Computed values

[r2SCAN meta-GGA] MnFe5Al2 [P-4m2, no. 115]: total magnetic moment per atom = 1.9 μB/atom
[r2SCAN meta-GGA] GdLuO3 [Pnma, no. 62]: total magnetic moment per atom = 0.0 μB/atom
[r²SCAN+rVV10] D022 niobium trialuminide: total magnetic moment per atom = 0.0 μB/atom
[r2SCAN meta-GGA] Co2B [I4/mcm]: total magnetic moment per atom = 0.9 μB/atom [experiment: saturation moment per atom 0.507 μB (Al2Cu type, bulk magnetic measurements)]
[r2SCAN meta-GGA] Ni5Be4Si2 [Immm, no. 71]: total magnetic moment per atom = 0.0 μB/atom
[r2SCAN meta-GGA] VNi5Ge3 [P63/mcm, no. 193]: total magnetic moment per atom = 0.0 μB/atom
[r²SCANh] AcCu7In6O14 [R-3, no. 148]: total magnetic moment per atom = 0.0 μB/atom
[r²SCAN+rVV10] NaInTe2 [Ibam, no. 72]: total magnetic moment per atom = 0.0 μB/atom
[r2SCAN meta-GGA] CsPd5AlS2 [P4/mmm, no. 123]: total magnetic moment per atom = 0.0 μB/atom
[r²SCANh] Sr2YSbO6 [Fm-3m, no. 225]: total magnetic moment per atom = 0.0 μB/atom
[r2SCAN meta-GGA] GdSnTaO6 [Pna21] (remark: the magnetic order is undecided): total magnetic moment per atom = 0.0 μB/atom
[r²SCAN+U] Rb16PbTi15O40 [Cm, no. 8]: total magnetic moment per atom = 0.0 μB/atom
[r2SCAN meta-GGA] Be6BN4 [R3m]: total magnetic moment per atom = 0.0 μB/atom
[HSE06 hybrid DFT] Sr4Ti2SnO10 [Cmce]: total magnetic moment per atom = 0.0 μB/atom
[r2SCAN meta-GGA] Cd15ZnSe16S16 [R3, no. 146]: total magnetic moment per atom = 0.0 μB/atom
[r²SCAN+U] dibarium ferrite [Imma, no. 74]: total magnetic moment per atom = 0.0 μB/atom